| Crystal | System | Theory | Remark | ε(+2/+1) − E_VBM, 4H-SiC [eV] | ε(+1/0) − E_VBM, 4H-SiC [eV] | ε(0/-2) − E_VBM, 4H-SiC [eV] |
|---|---|---|---|---|---|---|
| regular C-C bond with added 2 F near the interface of SiO2 on the polar faces of 4H-SiC (model 4) | 1.1 Å inside 4H-SiC from interface 1, SiO2/4H-SiC on the (0001) Si face | DFT-HSE06 | one site in one model; the passivant doesn't stay bonded at the defect; the defect moves or rebonds away from this site; this method missed its lab check | 0.09 | 0.26 | 1.81 |